{"formula": "InSn3", "sg": "I-42d", "xc": "HSE06+D3", "V/N [Å3/atom]": 26}
{"formula": "NiIrSn2", "sg": "Pnnm", "xc": "r²SCAN+rVV10", "V/N [Å3/atom]": 18}
{"formula": "Tl2OsO5", "sg": "P21/c", "xc": "r²SCAN", "V/N [Å3/atom]": 17}
{"formula": "SnP2O6F2", "sg": "P-3", "xc": "r²SCAN", "V/N [Å3/atom]": 14}
{"formula": "Li8Ba3Ca3Si4N12", "sg": "C2", "xc": "r²SCAN+rVV10", "V/N [Å3/atom]": 12}
{"formula": "PtCd3", "sg": "Pm-3m", "xc": "r²SCAN", "V/N [Å3/atom]": 18}
{"formula": "CaMg15Ge16AsN31", "sg": "P1", "xc": "r²SCAN", "V/N [Å3/atom]": 12}
{"formula": "InAlSe2", "sg": "C2/c", "xc": "r²SCAN+rVV10", "V/N [Å3/atom]": 28}
{"formula": "CuGeSbTe", "sg": "R3m", "xc": "r²SCAN+rVV10", "V/N [Å3/atom]": 27}
{"formula": "Pr2Ti3O8Cl2", "sg": "Pbcn", "xc": "r²SCAN", "V/N [Å3/atom]": 15}
{"formula": "Mg2Zr6N9", "sg": "C2/m", "xc": "r²SCAN", "V/N [Å3/atom]": 12}
{"formula": "CuMg4O5", "sg": "C2/m", "xc": "r²SCAN+U", "V/N [Å3/atom]": 9}
{"formula": "RhIrP", "sg": "F-43m", "xc": "r²SCAN", "V/N [Å3/atom]": 14}
{"formula": "In8CAs7S31F", "sg": "P1", "xc": "r²SCAN+rVV10", "V/N [Å3/atom]": 25}
{"formula": "CrRhCl6", "sg": "R3", "xc": "r²SCAN+U+rVV10", "V/N [Å3/atom]": 22}
{"formula": "TaNi2Pd", "sg": "P4mm", "xc": "r²SCAN", "V/N [Å3/atom]": 13}
{"formula": "Sc6C4O", "sg": "C2/m", "xc": "r²SCAN", "V/N [Å3/atom]": 14}
{"formula": "Zr2Pb", "sg": "P63/mmc", "xc": "r²SCAN", "V/N [Å3/atom]": 23}
{"formula": "Li6Ca2Ir6As7", "sg": "P-6", "xc": "r²SCAN+rVV10", "V/N [Å3/atom]": 16}
{"formula": "AgGa5Te8", "sg": "P-42m", "xc": "HSE06+D3", "V/N [Å3/atom]": 29}
{"formula": "Ir2Au4Be3", "sg": "I4/mmm", "xc": "r²SCAN", "V/N [Å3/atom]": 13}
{"formula": "Pb2Pd2O7", "sg": "Fd-3m", "xc": "r²SCAN", "V/N [Å3/atom]": 12}
{"formula": "Y3Ge5", "sg": "P-62c", "xc": "r²SCAN", "V/N [Å3/atom]": 21}
{"formula": "Mg4CuZn4AlSi10P20", "sg": "I-4", "xc": "r²SCAN", "V/N [Å3/atom]": 20}